First-principles data

compound & system & method & remark & result \\
\hline
rutile TiO2 with 1 Sn for Ti in 8 formula units & (101) film clamped to the lattice of IrO2, space group P-1 & LDA & not checked against measurements; for one orientation of the dopants & strain energy with respect to the stress-free structure 18.2 meV per formula unit; mean of the two in-plane principal stresses (tension taken as positive) -5.5 GPa; in-plane epitaxial strain applied through basal lattice constant a (positive for tension) -3.01 %; in-plane lattice-mismatch strain via c (negative if compressive) 6.32 % \\
perovskite cell of 8 SrTiO$_{3}$ units with 4 of its strontium atoms replaced by barium & one quasi-random cell, (001) film at +1% biaxial strain, space group Ama2 & GGA-PBEsol & not checked against measurements; for one orientation of the dopants & strain energy with respect to the stress-free structure 5.9 meV per formula unit; mean of the two in-plane principal stresses (tension taken as positive) 1.6 GPa \\
Ruddlesden-Popper Sr2TiO4 & (001) film clamped to the lattice of SrRuO3, space group I4/mmm & LDA & not checked against measurements & strain energy with respect to the stress-free structure 10.5 meV per formula unit; mean of the two in-plane principal stresses (tension taken as positive) 2.3 GPa; biaxial epitaxial strain η (negative = compressive, positive = tensile) 0.78 % \\
rock-salt MgO with 4 Be for Mg in 16 formula units & one quasi-random cell, (001) film at +1% biaxial strain, space group P1 & r2SCAN+rVV10 & not checked against measurements & strain energy with respect to the stress-free structure 2.9 meV per formula unit; mean of the two in-plane principal stresses (tension taken as positive) 2.6 GPa \\
rutile TiO2 with 2 Ga for Ti and 1 O vacancy in 8 formula units & lowest arrangement found, (101) film clamped to the lattice of MoO2, space group P1 & r2SCAN+rVV10 & not checked against measurements; for one orientation of the dopants & strain energy with respect to the stress-free structure 89.7 meV per formula unit; mean of the two in-plane principal stresses (tension taken as positive) 10.0 GPa; in-plane epitaxial strain applied through basal lattice constant a (positive for tension) 5.84 %; in-plane lattice-mismatch strain via c (negative if compressive) -6.49 % \\
rutile TiO2 with 1 Sn for Ti in 8 formula units & (001) film at 0% biaxial strain, space group C2/m & LDA & not checked against measurements & strain energy with respect to the stress-free structure 0.0 meV per formula unit; mean of the two in-plane principal stresses (tension taken as positive) 0.0 GPa \\
Zr-substituted rutile TiO$_{2}$ (1 Zr_Ti per 8-f.u. cell) & (101)-oriented film, in-plane lattice parameters fixed to those of MoO$_{2}$, space group P1 & LDA & not checked against measurements; for one orientation of the dopants & strain energy with respect to the stress-free structure 66.5 meV per formula unit; mean of the two in-plane principal stresses (tension taken as positive) 9.2 GPa; in-plane epitaxial strain applied through basal lattice constant a (positive for tension) 4.90 %; in-plane lattice-mismatch strain via c (negative if compressive) -6.83 % \\
rutile TiO$_{2}$ supercell (8 formula units) containing 1 oxygen vacancy and 2 Sc substituting for Ti & lowest-energy configuration found, (110) film epitaxially strained to MoO$_{2}$, space group Cm & r2SCAN+rVV10 & not checked against measurements; for one orientation of the dopants & strain energy with respect to the stress-free structure 289.3 meV per formula unit; mean of the two in-plane principal stresses (tension taken as positive) -4.0 GPa; in-plane epitaxial strain applied through basal lattice constant a (positive for tension) 4.55 %; in-plane lattice-mismatch strain via c (negative if compressive) -8.97 % \\
perovskite cell of 4 SrTiO$_{3}$ units with 1 of its titanium atoms replaced by zirconium & (001) film, +3% epitaxial strain, P1 structure & r2SCAN+rVV10 & not checked against measurements; for one orientation of the dopants; its symmetry isn't settled & strain energy with respect to the stress-free structure 90.0 meV per formula unit; mean of the two in-plane principal stresses (tension taken as positive) 6.0 GPa \\
rutile TiO2 with 1 Ge for Ti in 8 formula units & (101) film clamped to the lattice of MoO2, space group P1 & LDA & not checked against measurements & strain energy with respect to the stress-free structure 127.9 meV per formula unit; mean of the two in-plane principal stresses (tension taken as positive) 12.6 GPa; in-plane epitaxial strain applied through basal lattice constant a (positive for tension) 6.21 %; in-plane lattice-mismatch strain via c (negative if compressive) -5.42 % \\
perovskite-phase GdScO$_{3}$ & biaxially strained (001) film, ε = +1%, space group P21/m & r2SCAN+rVV10 & not checked against measurements & strain energy with respect to the stress-free structure 10.6 meV per formula unit; mean of the two in-plane principal stresses (tension taken as positive) 2.8 GPa \\
rutile TiO$_{2}$ supercell (8 formula units) containing 1 oxygen vacancy and 2 Al substituting for Ti & (110) film strained to lattice-match SnO$_{2}$, minimum-energy configuration among those sampled, P1 space group & LDA & not checked against measurements & strain energy with respect to the stress-free structure 314.3 meV per formula unit; mean of the two in-plane principal stresses (tension taken as positive) 15.7 GPa; in-plane epitaxial strain applied through basal lattice constant a (positive for tension) 4.90 %; in-plane lattice-mismatch strain via c (negative if compressive) 9.05 % \\
anatase polymorph of TiO$_{2}$ & biaxially strained (001) film, ε = 0%, space group I41/amd & r2SCAN+rVV10 & not checked against measurements & strain energy with respect to the stress-free structure 0.0 meV per formula unit; mean of the two in-plane principal stresses (tension taken as positive) 0.0 GPa \\
perovskite-phase KTaO$_{3}$ & (001) film at 0% biaxial strain, space group Pm-3m & r2SCAN+rVV10 & not checked against measurements & strain energy with respect to the stress-free structure 0.0 meV per formula unit; mean of the two in-plane principal stresses (tension taken as positive) 0.0 GPa \\
perovskite-phase SrTiO$_{3}$ & (111) thin film commensurately strained to CaRuO$_{3}$, film space group P-1 & LDA & not checked against measurements & strain energy with respect to the stress-free structure 60.2 meV per formula unit; mean of the two in-plane principal stresses (tension taken as positive) -8.3 GPa; biaxial epitaxial strain η (negative = compressive, positive = tensile) -2.11 % \\
perovskite-phase SrTiO$_{3}$ & biaxially strained (001) film, ε = -3%, space group I4cm & LDA & not checked against measurements & strain energy with respect to the stress-free structure 93.0 meV per formula unit; mean of the two in-plane principal stresses (tension taken as positive) -9.4 GPa \\
rutile TiO$_{2}$ supercell (8 formula units) containing 1 oxygen vacancy and 2 Ga substituting for Ti & epitaxial (110) film at a biaxial strain of +2%, most stable of the arrangements tested, P1 structure & r2SCAN+rVV10 & not checked against measurements; for one orientation of the dopants & strain energy with respect to the stress-free structure 31.0 meV per formula unit; mean of the two in-plane principal stresses (tension taken as positive) 7.4 GPa \\
perovskite SrTiO3 & (110) film clamped to the lattice of LaNiO3, space group Imm2 & GGA-PBEsol & not checked against measurements & strain energy with respect to the stress-free structure 72.5 meV per formula unit; mean of the two in-plane principal stresses (tension taken as positive) -8.7 GPa; biaxial epitaxial strain η (negative = compressive, positive = tensile) -2.50 % \\
perovskite-phase KNbO$_{3}$ & biaxially strained (001) film, ε = -1%, space group P4mm & LDA & not checked against measurements; functionals give different space groups & strain energy with respect to the stress-free structure 7.4 meV per formula unit; mean of the two in-plane principal stresses (tension taken as positive) -2.4 GPa \\
perovskite-phase CaTiO$_{3}$ & biaxially strained (111) film, ε = -2%, space group P21/c & LDA & not checked against measurements & strain energy with respect to the stress-free structure 40.4 meV per formula unit; mean of the two in-plane principal stresses (tension taken as positive) -7.0 GPa \\
perovskite cell of 8 SrTiO$_{3}$ units with 4 of its strontium atoms replaced by calcium & one quasi-random cell, (001) film at +3% biaxial strain, space group Pm & GGA-PBEsol & not checked against measurements; the perovskite cell's tilts and polarity may come from its cation order; for one orientation of the dopants & strain energy with respect to the stress-free structure 53.4 meV per formula unit \\
perovskite-phase SrHfO$_{3}$ & Pnma phase, (001) film biaxially strained by +1% & GGA-PBEsol & not checked against measurements & strain energy with respect to the stress-free structure 13.0 meV per formula unit; mean of the two in-plane principal stresses (tension taken as positive) 3.1 GPa \\
Al-substituted rutile TiO$_{2}$ with interstitial hydrogen (8-f.u. supercell, 1 Al_Ti, 1 H_i) & (101) film strained to lattice-match IrO$_{2}$, minimum-energy configuration among those sampled, P1 space group & LDA & not checked against measurements; for one orientation of the dopants & strain energy with respect to the stress-free structure 6.7 meV per formula unit; mean of the two in-plane principal stresses (tension taken as positive) -1.8 GPa; in-plane epitaxial strain applied through basal lattice constant a (positive for tension) -2.19 %; in-plane lattice-mismatch strain via c (negative if compressive) 7.76 % \\
rocksalt MgO with 1 Mg replaced by Be in a supercell of 16 formula units & (111) film coherently strained to VN, space group Cm & LDA & not checked against measurements & strain energy with respect to the stress-free structure 24.8 meV per formula unit; mean of the two in-plane principal stresses (tension taken as positive) -10.3 GPa; biaxial epitaxial strain η (negative = compressive, positive = tensile) -2.45 % \\